First-principles data

cristobalite-type AlPO4 (I-4, tetragonal), (100) surface plane, 7.6 Å film by PBE0@PBE -> IP 10.16 eV
Cd2SeTe (P3m1), (11-20) surface, 6.8 Å film by HSEsol -> IP 6.21 eV